When the reaction of adsorbed cyclo[C(CHCH)CH(O)CHCHCH] with adsorbed O to adsorbed cyclo[C(CHC)CH(O)CHCHCH] and OH on Rh(100) is calculated with r2SCAN+rVV10//rev-vdW-DF2 (remark: the same calculation in rev-vdW-DF2 missed its lab check), the activation energy relative to the separately adsorbed reactants is 0.90 eV.
We ran r2SCAN+rVV10//rev-vdW-DF2 on H2O* + F* → HF* + OH* on Ru(0001) predosed to 11.8 F per nm² (supercell area of 1.02 nm²) (remark: the same calculation in rev-vdW-DF2 missed its lab check on clean surfaces' barriers) and found that its activation energy relative to the separately adsorbed reactants is 0.84 eV.
When the reaction H2* + I* → HI* + H* on Al/Cu-terminated η2-CuAl(001) (axes b < c < a) is calculated with r2SCAN+rVV10//rev-vdW-DF2 (remark: the same calculation in rev-vdW-DF2 missed its lab check), the activation energy relative to the separately adsorbed reactants is 1.46 eV.
We ran RPBE//rev-vdW-DF2 on the elementary step Nb(CH3)3Cl2(ads) + H(ads) → Nb(CH3)2Cl2(ads) + CH4(ads) on Si-terminated NbSi2(10-12) at a precoverage of 9.8 H nm⁻² (supercell area of 1.53 nm²) (remark: the layer rearranges into a higher form than its reference, and a lower one may exist) and found that its activation energy relative to the separately adsorbed reactants is 0.37 eV and its ΔΔE_TS (covered − clean, each vs. gas phase) is 0.66 eV.